r²SCAN run on Ga4Ni3 (Ia-3d, cubic) finished: net magnetization = 0.00 μB/atom
r²SCAN run on LaSm2Th4N7 (P1) (remark: 4f moments left out) finished: net magnetization = 0.00 μB/atom
HSE06 run on ordered BaSr0.5Ca0.5InSbO6 (P1, triclinic) finished: net magnetization = 0.00 μB/atom
r²SCAN+rVV10 run on CsPPb (P63mc, hexagonal) finished: net magnetization = 0.00 μB/atom